First-principles data

Hf4AuSnN2 [P-6m2], neutral Hf on the Au site (HfAu), calculated in a cell of 32 atoms / rMS-RPBEl / density of states N(E) averaged over approximately EF ± 0.4 eV: 0.432 states/eV per atom
Ga4Al4N7As [Cm], Hg incorporated on the Al sublattice (HgAl) (site 3 of 4), doped with 25% mercury / HSE06 (remark: doubtful: the k-mesh, or the interpolation on it, may be too coarse) / density of states N(E) averaged over approximately EF ± 0.4 eV: 0.074 states/eV per atom
Cu5Sn [F-43m], neutral Cu-site vacancy (VCu) (6-fold site), calculated in a cell of 24 atoms / vdW-DF3-opt1 / density of states N(E) averaged over approximately EF ± 0.4 eV: 0.397 states/eV per atom
V12MnAl3 [Pmmm] / LDA / density of states N(E) averaged over approximately EF ± 0.4 eV: 1.171 states/eV per atom